With PBE, we obtain for the (010) NbTiO4 surface (space group Cmmm) (13.6 Å slab) a mean density of states in a window of roughly ±0.2 eV centred on EF of 0.603 states/eV per atom. With r2SCAN, we obtain for strontium subnitride (space group R-3m) a mean density of states in a window of roughly ±0.2 eV centred on EF of 0.293 states/eV per atom and a Fermi velocity averaged over the Fermi surface of 5.061 10⁵ m/s. With optB88-vdW, we obtain for a sheet of Nb2CS2 (space group R-3m) (1 layer) a mean density of states in a window of roughly ±0.2 eV centred on EF of 0.320 states/eV per atom. With PBE, we obtain for NiLaSi (space group I4_1md) a mean density of states in a window of roughly ±0.2 eV centred on EF of 0.770 states/eV per atom. With PBE, we obtain for the (11-20) surface of NiAs-type PtBi (space group P63/mmc) (8.7 Å film) a mean density of states in a window of roughly ±0.2 eV centred on EF of 0.515 states/eV per atom. Calculations on the (10-11) NiFe2 surface (space group P-3m1) (5.9 Å slab) with PBEsol yield a mean density of states in a window of roughly ±0.2 eV centred on EF of 1.118 states/eV per atom, a spin polarization around the Fermi energy of -68.34 % and a maximum site-projected spin moment of 2.793 μ_B. With PBE, we obtain for the (010) NiPtSi2 surface (space group Pmc2_1) (17.2 Å slab) a mean density of states in a window of roughly ±0.2 eV centred on EF of 0.416 states/eV per atom. Calculations on the (100) Fe2Ru surface (space group Fmmm) (4.3 Å slab) with PBEsol yield a mean density of states in a window of roughly ±0.2 eV centred on EF of 1.686 states/eV per atom, a spin polarization around the Fermi energy of -10.10 % and a maximum site-projected spin moment of 3.030 μ_B. With PBE, we obtain for a film with its surfaces parallel to the (100) planes of tin (film thickness ~12 Å) (remark: doubtful: the k-mesh, or the interpolation on it, may be too coarse) a mean density of states in a window of roughly ±0.2 eV centred on EF of 0.454 states/eV per atom. With r2SCAN, we obtain for the (010) surface of Ti2SiGe (space group P21/m) (9.1 Å film) a mean density of states in a window of roughly ±0.2 eV centred on EF of 0.458 states/eV per atom. With LDA, we obtain for a film with its surfaces parallel to the (101) planes of Co2CaAs2 (about 7 Å thick, orientation given in the ordered crystal's axes, with antimony in place of the outermost arsenic) a mean density of states in a window of roughly ±0.2 eV centred on EF of 0.751 states/eV per atom. With rev-vdW-DF2, we obtain for the (100) surface of TaNiSi2 (space group Pmn21) (6.1 Å film) a mean density of states in a window of roughly ±0.2 eV centred on EF of 0.573 states/eV per atom. With rev-vdW-DF2, we obtain for a 2D slab of black arsenic (5-layer slab) a mean density of states in a window of roughly ±0.2 eV centred on EF of 0.062 states/eV per atom. With PBE, we obtain for the (110) CuNi2Ir surface (space group Pmmm) (8.4 Å slab) a mean density of states in a window of roughly ±0.2 eV centred on EF of 1.617 states/eV per atom. With LDA, we obtain for the (11-20) MoVN2 surface (space group P6_3/mmc) (4.2 Å slab) a mean density of states in a window of roughly ±0.2 eV centred on EF of 0.759 states/eV per atom. Calculations on a film with its surfaces parallel to the (100) planes of MoWSi4 (~8 Å slab cut parallel to the {001} planes of the tetragonal parent structure) with PBE+SOC yield a mean density of states in a window of roughly ±0.2 eV centred on EF of 0.539 states/eV per atom.